Calculated properties

## short-circuited TiN(111)/Pca2_1-Hf0.5Zr0.5O2(001)/TiN(111) heterostructure with each electrode terminated by its Ti plane, 8 cation planes thick, ordered alloy, rock-salt TiN strained to fit the film, abrupt single-domain model, polarization counted from cubic fluorite, with Nb in place of the metal of the electrode's first plane at its top interface, polarized away from the top interface, at the interface that the polarization points away from
r²SCAN+rVV10 results
remark: not checked against measurements; the film became distorted at an interface
areal density of contacts from the film's Hf to the electrode's Nb: 12.6 per nm²
shortest length of contacts from the film's Hf to the electrode's Nb: 2.97 Å
mean length of contacts from the film's Hf to the electrode's Nb: 3.45 Å